Crystal, Space group, System, Method, Remark, Result
ordered Mg0.25Zn0.75La, "Pmmm, #47", "Hf at the La position (next to 6 La, 2 Mg and 6 Zn), 1 out of 16", r2SCAN, -, lattice constant a 3.758 Å; lattice constant b 5.327 Å; lattice constant c 10.68 Å; mean distance from the doped site to its 14 nearest neighbours 3.313 Å; change in volume per atom -2.946 %
Ba2MgIrO6, Fm-3m, -, PBEsol, not the ground state, lattice constant a 8.052 Å